DFT results

Fe3GaSn2 (P6/mmm), neutral Sn vacancy, 36-atom cell / r²SCAN+rVV10 / net spin moment of the cell: 0.000 μB / largest spin moment on one atom: 2.534 μB
stishovite (silicon(IV) oxide), Re_Si center, site fraction 1/16 / PBEsol / net spin moment of the cell: 1 μB / largest spin moment on one atom: 0.500 μB
CrPd14Ag (P4/mmm), neutral Pd vacancy (site 1 of 5), 32-atom cell / HSEsol (remark: doubtful) / net spin moment of the cell: 0.994 μB
monoclinic CdCu2S3SiTe (Cm), Bi_S center (site 1 of 2), site fraction 1/12 / MVS / net spin moment of the cell: 1 μB / largest spin moment on one atom: 0.324 μB
monoclinic O4STe (Cc), F_O center (site 2 of 4), site fraction 1/16 / r²SCAN+rVV10 / net spin moment of the cell: 1 μB / largest spin moment on one atom: 0.186 μB
monoclinic S4Te2W3 (Cm), Bi_Te center (site 1 of 2), site fraction 1/6 / rVV10 (remark: doubtful: the moment doesn't fit the electron count, so bands are partly filled on this k-mesh) / net spin moment of the cell: 0.852 μB / largest spin moment on one atom: 0.127 μB
L12 Pd3Sn (Pm-3m), Rh_Sn center, site fraction 1/8 / mBJ (remark: doubtful) / net spin moment of the cell: 0.926 μB / largest spin moment on one atom: 0.774 μB
PH4I (P4/nmm), Sn substituting for P, 1 in 8 / LDA / net spin moment of the cell: 0.987 μB / largest spin moment on one atom: 0.108 μB